Calculated properties

- Cu_1 on monolayer MoTe2: PBEsol (remark: the same calculation in r2SCAN+rVV10 missed its lab check on metal adatoms) ΔE_ads from the free atom (negative = exothermic) -1.747 eV
- the gas-phase dissociative electron attachment e⁻ + AlBr3(py) → AlBr3⁻ + pyridine, py: pyridine: r²SCAN-D4//ωB97X-D3(BJ) (remark: not checked against measurements) thermodynamic threshold energy at 0 K 0.06 eV
- a-In–Ga–Zn–O with cation ratio In:Ga:Zn = 2:1:1, O atom (bonded to 2 In and 1 Zn; to 3 In and 1 Zn without the defect; 2.78 Å from the defect) at an O vacancy holding one H (charge -1; as H on metal; the missing O was bonded to 3 In and 1 Zn; nearest metals Ga at 1.6 Å, In at 1.7 Å, In at 2.4 Å, Zn at 3.0 Å and In at 3.6 Å): LAK on r²SCAN geometries (remark: such values missed their lab check; a learned potential made the glass; metals trap two of the electrons, and in HSE06 such forms are almost never as stable as charge +1) NQCC C_Q for ¹⁷O 4.40 MHz
- a-In–Ga–Zn–O with cation ratio In:Ga:Zn = 1:4:1, In atom (bonded to 6 O; 2.67 Å from the defect) at interstitial H (charge +1; as a hydroxyl; nearest metals In at 2.5 Å, In at 2.7 Å, Ga at 3.0 Å, In at 3.2 Å and In at 3.3 Å): r²SCAN (remark: such values missed their lab check, which had only other elements; a learned potential made the glass) ¹¹⁵In nuclear quadrupole coupling constant (C_Q) -159 MHz, asymmetry parameter η of the electric field gradient tensor 0.67
- SiH2I2 on unpassivated RuAl(110), coverage 1.00 per nm², reacted: split into SiH (on Ru), H (on Ru), I (on Ru) and I (on Al and Ru), 1 Si-H and 2 I-Si bonds opened: vdW-DF2 (remark: the same calculation in r2SCAN+rVV10 missed its lab check; other products may be lower) adsorption energy with surface reaction, referenced to the gas-phase molecule (exothermic negative) -3.40 eV
- gas-phase reaction ZnEt2 + HF → ZnEtF + C2H6: ωB97M-V//PBE0-D3(BJ) (remark: not checked against measurements) reaction enthalpy at 298 K -116.6 kJ mol⁻¹, Gibbs free energy of reaction at 298 K and 1 bar -116 kJ mol⁻¹, Gibbs free energy of reaction at 500 K and 1 bar -116 kJ mol⁻¹, Gibbs free energy of reaction at 700 K and 1 bar -116 kJ mol⁻¹
- amorphous In-Ga-Zn oxide (In:Ga:Zn = 1:3:6), O atom (bonded to 1 Ga and 3 Zn; 3.30 Å from the defect) at an O vacancy holding two H (charge 0; as two H on metals; the missing O was bonded to 1 Ga and 3 Zn; nearest metals Ga at 1.9 Å, Zn at 2.0 Å, Zn at 2.0 Å, Zn at 2.3 Å and Ga at 3.4 Å): HSE06 on r²SCAN geometries (remark: such values missed their lab check; a learned potential made the glass) NQCC C_Q for ¹⁷O -3.65 MHz
- Cl-terminated Si(001)-(2×1) except at the reaction site, reaction AsCl3(g) → AsCl2* + Cl* (dissociative adsorption) at the two atoms of one dimer (bare Si and bare Si), 2.36 nm² cell: rev-vdW-DF2//r²SCAN+rVV10 (remark: not checked against measurements) energy change on going from the separated reactants to the product -2.54 eV